DFT results

| compound | system | functional | net Bader charge of one germanium atom located 4.6 Å from the centre of the defect [e] | mean Bader charge on 2 Ge atoms at 4.7 Å from the defect centre [e] | mean Bader charge on 2 Ge atoms at 5.2 Å from the defect centre [e] |
|---|---|---|---|---|---|
| Ge | O-Ga pair (O_i–Ga_Ge), experimental lattice constants, q = -1 | r2SCAN | 0.03 | 0.02 | 0.02 |